Calculated properties

Compound, Space group, Case, Theory, Remark, Result
MgHf4InN2, P-6m2, -, OFR2, doubtful: it includes the strain energy of another functional's geometry, ΔEf -1.1 eV atom⁻¹
Au3Cu5Sn8, P-3m1, "neutral Cu-on-Au antisite (site 1 of 2), 48-atom cell, from the pure elements", DFT (PBEsol), -, formation energy 0.5 eV
Ba1 Co1 Si1, P4/nmm, -, PBEsol+DMFT, -, maximum long-time d-shell magnetic moment in the paramagnetic phase 0.115 μB; largest instantaneous d-shell magnetic moment 1.356 μB; quasiparticle mass enhancement 1.121
P1 Zr1, R3m, "Zrᵢ⁰ defect, 28-atom host supercell, P-rich regime", PET-OMAD-S (machine-learned potential), -, formation energy 6.5 eV
Sc6InS4, P21/m, "neutral Sc vacancy (6-fold site), 44-atom cell, from the pure elements", DFT-LDA, doubtful: it includes the strain energy of another functional's geometry, formation energy 2.1 eV
KN2O2SF5, P21/m, "Cl substituting for O (2-fold site), 1 in 8", LC-ωPBE, doubtful, theoretical largest gap near EF 7.768 eV
Ba1 Ga2 Ni1, R-3m, "(10-10) facet, 6.0 Å thick film", DFT (PBEsol), -, workfunction 3.2 eV
Cd5 Mg1 Te6, R3, "V_Te⁰ defect (site 1 of 4), supercell size: 24 atoms, reference: pure elements", DFT-LDA, doubtful: it includes the strain energy of another functional's geometry, formation energy 3.2 eV